DFT results

r2SCAN predicts that CaMgNiGe2 (I-4m2) has a field gradient Vzz (Ge) of -6.09 ×10²¹ V/m², a field gradient's asymmetry (Ge) of 0.56, a quadrupole coupling size (Ge) of 28.8 MHz and a highest NQR line (Ge) of 4.68 MHz.
r2SCAN predicts that V3CrIr4 (Cmmm, orthorhombic) has an elastic constant (C44) of 207 GPa, an elastic constant (C55) of 165 GPa and an elastic constant (C66) of 171 GPa.